Simulation summary

We ran ωB97M-V/SMD//B3LYP-D4 on the aqueous cleavage of the Ge-Si bond of GeH2(SiH3)-SiH3 (a cluster model of SiGe) by HF2⁻ (no further explicit waters, etchant at 1 mol/L, direct path with no adduct) (remark: this method missed its lab check; with so few waters the separated reactants lie too high, so the etchant seems too reactive) and found that its electronic energy of the reactant complex relative to the separated reactants is -12.1 kJ/mol, its electronic energy of the transition state relative to the separated reactants (2 Ge-F bonds form, Ge-Si breaks and H transfer) is 114.3 kJ/mol and its electronic energy of the product complex relative to the separated reactants is -20.8 kJ/mol. We ran harmonic transition-state theory on RPBE//rev-vdW-DF2 on the reaction Rh(Me-amd)(CO)2* → Rh(CO)2* + Me-amd* on Rh(111) precovered with 23.5 B per nm² (1.57 nm² cell, Me-amd: N,N'-dimethylacetamidinate) (remark: the layer has a lower arrangement that the search missed; the surface itself rearranges; the search may have missed a lower arrangement of the layer; DFT didn't follow the whole path; may be too fast, as any rise to the separated fragments isn't counted) and found that its log10 of the reaction probability per collision from the gas (300 °C) is -12.0. When gaseous SbCl3(py) (name: trichloro(pyridine)antimony) is calculated with B2GP-PLYP-D3(BJ)//ωB97X-D3(BJ) (remark: not checked against measurements), the vertical ionization energy is 9.29 eV, the adiabatic ionization energy is 8.56 eV, the vertical electron affinity is 0.10 eV, the adiabatic electron affinity (the anion is in loosely held pieces) is 1.61 eV and the anion vertical detachment energy (the anion is in loosely held pieces) is 3.71 eV. When the aqueous-phase oxidation of SiF3-SiH2OH (a model cluster for silicon) by HO2⁻ at the Si-Si bond (3 further explicit waters, etchant at 1 mol/L, multistep oxidation) is calculated with ωB97M-V/SMD//B3LYP-D4 (remark: this method missed its lab check), the Gibbs energy of the reactant complex relative to the separated reactants (25 °C) is -22.6 kJ/mol, the Gibbs energy of the first transition state relative to the separated reactants (Si-O forms and 3 H transfers, 25 °C) is -4.7 kJ/mol, the Gibbs energy of the intermediate relative to the separated reactants (adduct, 25 °C) is -61.3 kJ/mol, the Gibbs energy of the second transition state relative to the separated reactants (Si-O forms, Si-Si breaks, O-O breaks and 3 H transfers, 25 °C) is -27.2 kJ/mol and the Gibbs energy of the product complex relative to the separated reactants (25 °C) is -649.8 kJ/mol. We ran LAK ΔSCF on r²SCAN geometries on a Zn atom (with a share of the trapped electrons; neighbours O at 1.92, 1.95 and 2.29 Å; nearest metal Zn at 2.43 Å; 2.55 Å from the defect) at interstitial H (charge -1; as a hydroxyl; nearest metals Zn at 2.4 Å, Zn at 2.4 Å, Zn at 2.5 Å, Zn at 2.6 Å and Zn at 2.6 Å) in indium zinc oxide (amorphous, 1 In per 5 Zn) (remark: not checked against measurements; a learned potential made the glass; it may ionize in a larger cell; metals trap two of the electrons, and in HSE06 such forms are almost never as stable as charge +1; includes a lasting rearrangement of the glass; without the cell's charged background, about 0.2 eV higher per unit of positive charge) and found that its core-level Zn 2p binding-energy shift (relative to its element's mean in the defect-free film) is -0.09 eV. We ran HSE06 on r²SCAN geometries on an O atom (bonded to 4 In at 2.10 to 2.32 Å) in amorphous multicomponent oxide with In, Ga and Zn cations in a mole ratio of 10:1:1 (defect-free, quenched sample 6) (remark: such values missed their lab check; a learned potential made the glass) and found that its quadrupole coupling C_Q of ¹⁷O is -2.46 MHz. We ran rev-vdW-DF2 on a bilayer of BiTeBr (Br-Bi-Te from the bottom) on BiTeBr (Te-Bi-Br from the bottom) in AbC AcB stacking (sites lettered from the bottom, anions in capitals) (remark: not checked against measurements) and found that its electrostatic potential step (vacuum above minus below) is -9.0 mV, its interlayer shear mode of rigid layers is 12.0 cm-1, its interlayer breathing mode of rigid layers is 21.4 cm-1 and its mean electrostatic potential at the upper layer's atoms minus the lower's is -10.5 mV. When the reaction cyclo[C(CH3)(NCH3)N(CH3)SiH2]* → SiH2C(CH3)(NCH3)2* on Ni/Si-terminated NiSi(010) (axes b < a < c) is calculated with harmonic transition-state theory on rev-vdW-DF2 (remark: this method missed its lab check on barriers; a bond is so stretched that an adsorbate may be little more than its pieces; the barrier may be far too high, as the path may not begin at the reactant's lowest pose; only an estimate, as no saddle converged), the log10 of the forward rate constant in s⁻¹ (200 °C) is 9.5, the log10 of the forward rate constant in s⁻¹ (300 °C) is 10.1 and the log10 of the forward rate constant in s⁻¹ (400 °C) is 10.6. When the aqueous oxidation of the Ge-Si bond of GeH2-Si on an edge of a ten-atom cage cut from silicon and capped with H, as on a (100) face, with Si elsewhere (a cluster model of SiGe) by H2O2 (3 further explicit waters, etchant at 1 mol/L, multistep oxidation) is calculated with r²SCAN-D4/SMD//B3LYP-D4 (remark: this method missed its lab check; ωB97M-V's barriers for Ge and SiGe are far above those from measured etch rates), the Gibbs energy barrier at 25 °C (largest rise from the reactants or any minimum reached first) is 91.3 kJ/mol and the log10 of the Eyring rate per bond in s⁻¹ (25 °C, 1 mol/L of etchant) is -3.2. When the reaction CoCp(CO)2* → Co(cyclo[CCHCHCHCH])(CO)2* + H* on Si-terminated CoSi2(111) precovered with 5.4 CH3 per nm² (1.49 nm² cell) is calculated with RPBE//rev-vdW-DF2 (remark: the surface itself rearranges), the energy of the transition state relative to the gas-phase reactant is 1.70 eV. We ran r²SCAN-D4//ωB97X-D3(BJ) on the pre-reaction complex of the gas-phase insertion Ta(CH3)3Cl2 + SiHCl → Ta(SiHCl2)(CH3)3Cl (singlet) (remark: not checked against measurements) and found that its enthalpy at 298 K relative to the separated reactants is -84.3 kJ/mol. We ran RPBE on interstitial N adjacent to an Al-site vacancy in Al3Nb (niobium trialuminide) (space group I4/mmm) (vacancy on the 2b Al site, D022 structure) (remark: not checked against measurements) and found that its formation energy relative to that of N's most stable site (extreme Al-rich limit, where a native defect costs no energy) is 2.29 eV, its formation energy relative to that of N's most stable site (extreme Nb-rich limit, where a native defect costs no energy) is 0.14 eV and its formation energy relative to that of N's most stable site (chemical potentials midway between their two extremes) is 0.61 eV. When La_i in amorphous Cu50Ta50 (relaxed from the largest voids, mean over sites) is calculated with PBEsol on r²SCAN geometries (remark: not checked against measurements; a learned potential made the glass), the solution energy (against bulk La) is 1.69 eV. We ran r²SCAN+rVV10 on a surface Hf atom (bonded to 5 O, and to C of the adsorbate; 1.8 Å below the adsorbate-free surface's top heavy atom) beside intact adsorbed CH2 on hydroxylated (-111) surface of monoclinic HfO2 with 2.3 terminal and 2.3 bridging OH groups per nm² (coverage 0.76 per nm²) (remark: at best metastable, as a reacted form is lower; a bond of the surface opens) and found that its shortest bond length Hf-O is 2.03 Å, its longest bond length Hf-O is 2.25 Å and its bond length Hf-C (to the adsorbate) is 2.26 Å. We ran r²SCAN on Re on Ga's site in beta-Ga2O3 (space group C2/m) (on the Ga site with 6 O neighbours at a mean 2.00 Å, net spin 2 μB at charge +2 and 3 μB at charge +1) (remark: such energies were too low in their lab check) and found that its vertical emission energy if radiative (electron capture at charge +2) is 0.96 eV and its vertical photoionization energy (electron release from charge +1) is 2.76 eV. We ran ωB97M-V//r²SCAN+rVV10 with a CCSD(T) cluster correction on the etch step (*O)3Si(OH) + HF(g) + H2O(g) → (*O)2SiF(OH) + *OH + H2O(g) (HF breaking the Si-O back bond, with H2O as the proton's relay) on a-SiO2 with 4.1 OH/nm² (at a site where one Si atom starts bonded to O at 1.60, O at 1.63, O at 1.64, O at 1.64 Å, 1.45 nm² cell) (remark: r2SCAN+rVV10 missed its lab check on barriers; a higher saddle may lie on the way; one patch of a glass that a learned potential made; one site of one small amorphous model; the surface is metastable, as it has a lower form) and found that its activation barrier (from the adsorbed state) is 1.09 eV, its transition-state energy (relative to the separated reactants) is -0.09 eV and its reverse barrier (from the adsorbed products) is 0.51 eV.